crystal & functional & remark & result \\
\hline
reaction Ta(N(CH3)2)5(g) + 2/3 Si3H8(g) → TaSi2(s) + 5 CH3NCH2(g) + 31/6 H2(g) & r2SCAN+rVV10//rev-vdW-DF2 & this method missed its lab check, putting depositions too far uphill & ΔE$_{elec}$ of reaction 5.88 eV; free energy of reaction, ΔG$_{r}$, at 200 °C and a partial pressure of 1 bar for each gas -0.73 eV; free energy of reaction, ΔG$_{r}$, at 300 °C and a partial pressure of 1 bar for each gas -1.90 eV; free energy of reaction, ΔG$_{r}$, at 400 °C and a partial pressure of 1 bar for each gas -3.08 eV \\
protonolysis reaction TiF$_{4}$(g) + HCl(g) → TiClF$_{3}$(g) + HF(g) & r2SCAN-D4//ωB97X-D3(BJ) & the same calculation in ωB97M-V missed its lab check on transition metals' reaction enthalpies & Δ$_{r}$H(298 K) 29.2 kJ mol⁻¹ \\